{"formula": "hexagonal Y(OH)₃", "case": "V_O defect, growth conditions most conducive to defect formation", "xc": "r²SCAN with HSE06 band edges", "remark": "further charges may be stable", "formation energy with Fermi level at valence band top (charge +2) [eV]": -3.53, "formation energy with Fermi level at valence band top (charge 0) [eV]": 2.21}
{"formula": "tetragonal CaLa₂Mg₃", "sg": "P4/mmm", "case": "dilute solid solution of antimony", "xc": "r²SCAN", "remark": "it replaces Mg", "heat of solution at saturation [eV]": 0.71, "change of volume [Å³ per solute atom]": -6.9}
{"formula": "rhombohedral AgBiS₂", "sg": "R3̄m", "case": "Bi_Ag defect, growth conditions most conducive to defect formation", "xc": "r²SCAN with HSE06 band edges", "remark": "further charges may be stable", "formation energy with Fermi level at valence band top (charge +2) [eV]": -0.73, "formation energy with Fermi level at valence band top (charge +1) [eV]": 0.37, "formation energy with Fermi level at valence band top (charge 0) [eV]": 1.47}
{"formula": "orthorhombic KCuZrS₃", "sg": "Cmcm", "case": "N_S defect, 8f (0, 0.38, 0.55)", "xc": "r²SCAN with HSE06 band edges", "transition level above valence band (0/-1) [eV]": 0.01, "transition level below conduction band (0/-1) [eV]": 1.48}
{"formula": "cubic GaAs", "sg": "F4̄3m", "case": "interstitial La (Laᵢ) diffusion, zinc-blende, 3+ charge state", "xc": "HSE", "migration barrier (in all three dimensions) [eV]": 1.35}
{"formula": "trigonal BaSrCaMgSi₂O₈", "sg": "P3m1", "case": "(112̄0) face, terminated by 2 O, with BaSrCaMgSi₂O₄ beneath", "xc": "r²SCAN", "filled surface states above valence top [eV]": 0.43, "empty surface states below conduction bottom [eV]": 1.15, "tensile surface stress averaged over directions [N/m]": 0.2}
{"formula": "SrZn5", "sg": "Pnma", "case": "(101) surface, ending in Sr over Zn", "xc": "r²SCAN", "outer atoms move out from slab middle (Sr) [Å]": -0.14}
{"formula": "tetragonal Pb₂ZrTiO₆", "sg": "I4mm", "xc": "r²SCAN", "volume [Å³/atom]": 13.6}
{"formula": "tetragonal AgCd₂GaS₄", "sg": "I4̄2m", "case": "Ni_Ga defect, growth conditions most conducive to defect formation", "xc": "r²SCAN with HSE06 band edges", "remark": "further charges may be stable", "formation energy with Fermi level in mid gap [eV]": 0.93}
{"formula": "beta-MnTe₂O₅", "xc": "r²SCAN+U", "calculated least direct gap [eV]": 2.34, "calculated band gap with spin-orbit coupling [eV]": 2.14}
{"formula": "theta-Al₂O₃", "case": "Mg_Al-N_O complex", "xc": "PBE0", "binding energy (positive if they attract) (Mg_Al(0) + N_O(+2) → Mg_Al–N_O(+2)) [eV]": 1.41, "binding energy (positive if they attract) (Mg_Al(-1) + N_O(+2) → Mg_Al–N_O(+1)) [eV]": 1.29, "binding energy (positive if they attract) (Mg_Al(-1) + N_O(+1) → Mg_Al–N_O(0)) [eV]": 0.33, "binding energy (positive if they attract) (Mg_Al(-1) + N_O(0) → Mg_Al–N_O(-1)) [eV]": -0.29, "binding energy (positive if they attract) (Mg_Al(-1) + N_O(-1) → Mg_Al–N_O(-2)) [eV]": -1.04}
{"formula": "La2Pd2O5", "sg": "P42/m", "case": "La vacancy, in the growth that favours it most", "xc": "r²SCAN with HSE06 band edges", "remark": "further charges may be stable", "formation energy with Fermi level at valence band top (charge -2) [eV]": 5.77, "formation energy with Fermi level at valence band top (charge -3) [eV]": 6.83}
{"formula": "trigonal AlGeP", "sg": "P3m1", "case": "small hole polaron", "xc": "r²SCAN", "remark": "no self-trapped carrier was found", "trapping energy [eV]": 0.00}
{"formula": "monoclinic GeSb₄S₇", "sg": "P2₁/m", "case": "V_Ge defect, growth conditions most conducive to defect formation", "xc": "r²SCAN+rVV10 with HSE06 band edges", "formation energy with Fermi level in mid gap [eV]": 0.56}
{"formula": "Ca2PdGe3", "sg": "P6/mmm", "case": "(20-21) surface, ending in PdGe3 over 4 Ca", "xc": "r²SCAN", "outer atoms move out from slab middle (Pd) [Å]": -0.36}
{"formula": "orthorhombic NaW₂O₅(AsO₄)", "sg": "P2₁2₁2₁", "case": "V_O defect, at (0.1, 0.75, 0.2) on Wyckoff site 4a, growth optimized to form this defect", "xc": "r²SCAN with HSE06 band edges", "remark": "further charges may be stable", "formation energy with Fermi level in mid gap [eV]": -0.36}
{"formula": "CeCr2Al20", "sg": "Fd-3m", "case": "(100) surface, ending in 4 Al over Al", "xc": "r²SCAN", "work function [eV]": 4.34}
{"formula": "rhombohedral KZn₄P₃", "sg": "R3̄m", "case": "interchange of one K atom and one Zn atom, charge: 0", "xc": "r²SCAN", "remark": "ends as another defect, in which an exchanged atom lies far from the site that it was given", "energy to exchange two nearby atoms [eV]": 1.78}
{"formula": "trigonal Ca₉Sn₃N₂", "sg": "P3̄m1", "case": "(0001) face, Sn-terminated, with 3 Ca beneath", "xc": "r²SCAN", "outer atoms move out from slab middle (Sn) [Å]": -0.05}
{"formula": "monoclinic Cd₂P₆O₁₇", "sg": "P2₁/c", "case": "C_O defect, crystallographic site 2a located at 0, 0, 0", "xc": "r²SCAN with HSE06 band edges", "remark": "By its imaginary polar vibration the perfect crystal would distort at 0 K, and these numbers are for the undistorted form", "unpaired electrons (charge +2)": 0.00, "unpaired electrons (charge +1)": 1, "unpaired electrons (charge 0)": 2, "unpaired electrons (charge -1)": 1, "unpaired electrons (charge -2)": 0.00}
{"formula": "cubic Sr₃LaP₃", "sg": "P2₁3", "case": "(110) face, P-terminated, with SrLaP₂ beneath, from the bulk band edges", "xc": "HSE", "ionization energy [eV]": 4.04}
{"formula": "half-Heusler YPdBi", "sg": "F4̄3m", "case": "(100) face, terminated by a half-occupied layer of Pd, with YBi beneath", "xc": "r²SCAN", "outer atoms move out from slab middle (Pd) [Å]": -0.42}
{"formula": "tetragonal VRhZn", "sg": "P4/nmm", "case": "(100) face, VRhZn-terminated, with VRhZn beneath", "xc": "r²SCAN", "outer atoms move out from slab middle (V) [Å]": -0.09, "outer atoms move out from slab middle (Rh) [Å]": 0.17, "outer atoms move out from slab middle (Zn) [Å]": -0.06}
{"formula": "rhombohedral SnP₂Se₃S₃", "sg": "R3", "xc": "HSE", "calculated layer band gap [eV]": 1.69}